- 3C-SiC [F4̄3m], defect pair of an O dopant on a C site and a P dopant on a Si site (OC–PSi), in its lowest form at each charge: r2SCAN (remark: the pair may not be bound; not checked against measurements) relaxation volume at charge +3, Fermi level at the top of the valence band -1.1 Å³, relaxation volume ΔV_rel of the +3 charge state, Fermi energy at the conduction band edge -2.4 Å³, biaxial strain coefficient of the formation energy ((001) plane, tensile strain positive) in charge state +3, Fermi energy at the valence-band maximum 21 meV/%, lowest slope of formation energy vs. tensile strain among defect orientations, uniaxial stress along [110], charge +3, Fermi level at the valence band maximum -32 meV/%, formation energy change per unit tensile strain under [110] uniaxial stress, highest value over orientations, q = +3, EF at the valence band maximum 54 meV/%
- monoclinic HfO₂, defect pair of a C dopant on an O site and a vacancy on the O sublattice (CO–VO), in its lowest form at each charge: HSE06 (remark: not checked against measurements) relaxation volume at charge -2, Fermi level at the top of the valence band 6.1 Å³, relaxation volume ΔV_rel of the -2 charge state, Fermi energy at the conduction band edge 6.0 Å³, biaxial strain coefficient of the formation energy ((001) plane, tensile strain positive) in charge state -2, Fermi energy at the valence-band maximum -128 meV/%, first derivative of the defect formation energy with respect to tensile strain, [100] uniaxial stress, q = -2, Fermi level pinned at the top of the valence band -127 meV/%